Calculated properties

Formula  Space group  Method  Result
monoclinic zinc iodate  P21  r2SCAN+U with the gap of HSE06, with independent particles  film's extinction coefficient k at 193 nm 0.99; film's refractive index n at 193 nm 2.39
triclinic GeSiTe3  P-1  r2SCAN with the gap of HSE06, with independent particles  film's extinction coefficient k at 193 nm 2.07; film's refractive index n at 193 nm 1.89
rhombohedral Fe6CoGe  R-3m  r2SCAN, with independent particles  film's extinction coefficient k at 193 nm 1.75; film's refractive index n at 193 nm 1.57; thickness for an optical density of 3 at 193 nm 62 nm
rhombohedral Ba2NiZn  R3m  r2SCAN+rVV10, with independent particles  film's extinction coefficient k at 193 nm 1.06; film's refractive index n at 193 nm 0.96; thickness for an optical density of 3 at 193 nm 106 nm
ScTiN2  R-3m  r2SCAN, with independent particles  film's extinction coefficient k at 193 nm 1.90; film's refractive index n at 193 nm 2.40; thickness for an optical density of 3 at 193 nm 55 nm
tetragonal Hf2SnSb3  P-4m2  r2SCAN+rVV10, with independent particles  film's extinction coefficient k at 193 nm 2.78; film's refractive index n at 193 nm 1.19
tetragonal La4Cu2O  I4/mmm  r2SCAN, with independent particles  film's extinction coefficient k at 193 nm 1.69; film's refractive index n at 193 nm 1.13
monoclinic Gd3SbO3  C2/m  r2SCAN with the gap of HSE06, with independent particles  film's extinction coefficient k at 193 nm 1.36; film's refractive index n at 193 nm 1.89
In3Te  Imma  r2SCAN+rVV10, with independent particles  film's extinction coefficient k at 193 nm 1.97; film's refractive index n at 193 nm 0.70
trigonal GaGeO3  P-31m  r2SCAN with the gap of HSE06, with independent particles  film's extinction coefficient k at 193 nm 0.43; film's refractive index n at 193 nm 2.15
1T-silicon ditelluride  P-3m1  r2SCAN+D4, with independent particles  film's extinction coefficient k at 193 nm 2.23; film's refractive index n at 193 nm 1.33
cubic AgCdSb  F-43m  r2SCAN+rVV10, with independent particles  film's extinction coefficient k at 193 nm 1.71; film's refractive index n at 193 nm 0.82; thickness for an optical density of 3 at 193 nm 67 nm